* ZnPd₃Ca₂ in R3̄m, #166, neutral Pd on the Zn site, 24-atom host supercell, chemical potentials taken from the elemental phases: HSE06 (remark: doubtful: it includes the strain energy of another functional's geometry) formation energy -0.04 eV
* Zr₂HfB₆ in P6/mmm, #191, Ta-on-Zr substitution, 1 of 12 replaced: r²SCAN lattice constant a 5.458 Å, lattice constant c 3.514 Å, mean distance from the doped site to its 12 nearest neighbours 2.512 Å, change in volume per atom -0.743 %
* CoIrGe₄ in P4/mmm, #123: r²SCAN volume 15.9 Å³/atom
* In₂NaKI₄ in P2/m, #10, neutral In on the Na site, 32-atom host supercell, chemical potentials taken from the elemental phases: HSE06 formation energy 1.67 eV